Computed values

Formula, System, Functional, Remark, Result
clean Co(0001), "C atom (in CH3; bonded to 3 H, and to 3 Co of the surface) of reacted SiMe3Cl (split into C2H6Si (on Co), CH3 (on Co) and Cl (on Co)), coverage = 1.19/nm2", r2SCAN ΔSCF on r2SCAN+rVV10 geometries, "its lab check passed, but had no case like this; other products may be lower", "core-level C 1s binding energy (from the Fermi level, calibrated to one measured line) 283.83 eV"
gaseous benzaldehyde, "C atom (bonded to H, O and C), isolated molecular species", HSE06 ΔSCF on r2SCAN+rVV10 geometries, -, "core-level C 1s binding energy (from the vacuum level, calibrated to one measured line) 293.25 eV; core-level C 1s binding-energy shift (relative to C bonded to 4 H in gaseous CH4) 2.41 eV"
clean Mo(110), "C atom (bonded to 2 N, and to 3 Mo of the surface) of intact adsorbed 1,3-dimethylimidazol-2-ylidene, coverage = 0.89/nm2", r2SCAN ΔSCF on r2SCAN+rVV10 geometries, "its lab check passed, but had no case like this", "core-level C 1s binding energy (from the Fermi level, calibrated to one measured line) 284.78 eV"
"SiO₂ (amorphous, 4.1 surface OH per nm²)", "C atom (in a molecule with no bond to the surface; bonded to 2 H, N and C; one of 3 alike) of intact adsorbed NEt3, coverage = 0.69/nm2", PBEsol ΔSCF on r2SCAN+rVV10 geometries, "its lab check passed, but had no case like this; one small patch, and a learned potential made the glass; the surface is metastable, as it has a lower form; at best metastable, as a reacted form is lower", "core-level C 1s binding energy (from the vacuum level of the adsorbate-free surface, calibrated to one measured line) 291.28 eV"